r2SCAN+rVV10 shifted to the HSE06 gap gives K3Cu3Nb2S8 (C2/c) a refractive index at 589 nm (nearly perpendicular to the ab plane) of 2.31, a refractive index at 589 nm (at 8° from a) of 2.48 and a refractive index at 589 nm (along b) of 2.60.
r2SCAN shifted to the HSE06 gap gives TlBi(CO3)2 (C2/c) a refractive index at 589 nm (at 21° from c) of 1.85, a refractive index at 589 nm (along b) of 1.96 and a refractive index at 589 nm (at 45° from a) of 2.01.
r2SCAN shifted to the HSE06 gap+SOC gives Rb2PbSnCl6 (P21/c) a refractive index at 589 nm (along a) of 2.17, a refractive index at 589 nm (along b) of 2.19 and a refractive index at 589 nm (perpendicular to the ab plane) of 2.20.
r2SCAN shifted to the HSE06 gap gives Rb3Cd2SnF9 (P-3m1) a refractive index at 589 nm (across c) of 1.65 and a refractive index at 589 nm (along c) of 1.66.
r2SCAN+rVV10 shifted to the HSE06 gap predicts that UIBrF (R3m) has a refractive index at 589 nm (across c) of 2.19 and a refractive index at 589 nm (along c) of 2.10.
r2SCAN+U shifted to the HSE06 gap predicts that FeIF3 (P21/c) has a refractive index at 589 nm (along b) of 1.66, a refractive index at 589 nm (at 46° from c) of 1.92 and a refractive index at 589 nm (at 10° from a) of 2.25.
r2SCAN+rVV10 shifted to the HSE06 gap predicts that C28H18N4O8Zn2 (P-1) has a refractive index at 589 nm (at 23° from c) of 1.68, a refractive index at 589 nm (at 23° from b) of 1.83 and a refractive index at 589 nm (at 36° from a) of 1.99.
r2SCAN shifted to the HSE06 gap+SOC predicts that CsBiHgBr6 (P312) has a refractive index at 589 nm (across c) of 2.10 and a refractive index at 589 nm (along c) of 2.06.
r2SCAN shifted to the HSE06 gap+SOC predicts that Ba4BiPO (I4mm) has a refractive index at 589 nm (across c) of 3.32 and a refractive index at 589 nm (along c) of 3.52.
r2SCAN shifted to the HSE06 gap+SOC gives BiInS2 (P21/m) a refractive index at 589 nm (at 34° from a) of 3.74, a refractive index at 589 nm (at 49° from c) of 3.61 and a refractive index at 589 nm (along b) of 3.91.
r2SCAN shifted to the HSE06 gap gives Y2IrO6 (P21/c) a refractive index at 589 nm (at 7° from a) of 2.86, a refractive index at 589 nm (along b) of 3.00 and a refractive index at 589 nm (nearly perpendicular to the ab plane) of 3.36.
r2SCAN+U shifted to the HSE06 gap predicts that SrNiSi2O6 (C2/c) has a refractive index at 589 nm (at 33° from c) of 1.72, a refractive index at 589 nm (along b) of 1.74 and a refractive index at 589 nm (at 47° from a) of 1.75.
r2SCAN shifted to the HSE06 gap predicts that Rb5TcO4F2 (Amm2) has a refractive index at 589 nm (along a) of 1.67, a refractive index at 589 nm (along b) of 1.66 and a refractive index at 589 nm (along c) of 1.70.
r2SCAN shifted to the HSE06 gap predicts that LiPrO2 (P21/c) has a refractive index at 589 nm (along c) of 1.99, a refractive index at 589 nm (perpendicular to the bc plane) of 2.01 and a refractive index at 589 nm (along b) of 2.02.
r2SCAN+rVV10 shifted to the HSE06 gap predicts that TlIn2PaBr8 (P2/m) has a refractive index at 589 nm (at 25° from c) of 1.83, a refractive index at 589 nm (along b) of 2.08 and a refractive index at 589 nm (at 22° from a) of 2.23.
r2SCAN shifted to the HSE06 gap gives YBiO4 (P21/c) a refractive index at 589 nm (at 39° from c) of 2.34, a refractive index at 589 nm (along b) of 2.35 and a refractive index at 589 nm (at 46° from a) of 2.45.
r2SCAN+U+rVV10 shifted to the HSE06 gap gives RbMnBr4 (C2/c) a refractive index at 589 nm (at 31° from a) of 1.86, a refractive index at 589 nm (along b) of 1.76 and a refractive index at 589 nm (at 12° from c) of 1.94.
r2SCAN+rVV10 shifted to the HSE06 gap predicts that Rb2UO2Cl4 (C2/m) has a refractive index at 589 nm (at 41° from c) of 1.73, a refractive index at 589 nm (at 30° from a) of 1.75 and a refractive index at 589 nm (along b) of 1.78.
r2SCAN shifted to the HSE06 gap gives La2BiAsO6 (Cmc21) a refractive index at 589 nm (along a) of 2.16, a refractive index at 589 nm (along b) of 2.14 and a refractive index at 589 nm (along c) of 2.11.
r2SCAN shifted to the HSE06 gap+SOC predicts that KBi (P21/c) has a refractive index at 589 nm (along b) of 2.13, a refractive index at 589 nm (at 31° from a) of 2.76 and a refractive index at 589 nm (at 54° from c) of 3.07.
r2SCAN+U shifted to the HSE06 gap gives BaNiB2O5 (P1) a refractive index at 589 nm (at 26° from a) of 1.66, a refractive index at 589 nm (at 55° from c) of 1.74 and a refractive index at 589 nm (at 34° from b) of 1.76.
r2SCAN+U shifted to the HSE06 gap predicts that RbBe2UCl8 (R-3) has a refractive index at 589 nm (across c) of 1.75 and a refractive index at 589 nm (along c) of 1.77.
r2SCAN+rVV10 shifted to the HSE06 gap gives SrAg2PdCl6 (P1) a refractive index at 589 nm (at 45° from a) of 1.93, a refractive index at 589 nm (at 20° from c) of 2.28 and a refractive index at 589 nm (another way at 45° from a) of 2.47.
r2SCAN shifted to the HSE06 gap gives CaSnS2 (P21/c) a refractive index at 589 nm (along b) of 3.51, a refractive index at 589 nm (at 26° from c) of 3.70 and a refractive index at 589 nm (at 22° from a) of 3.86.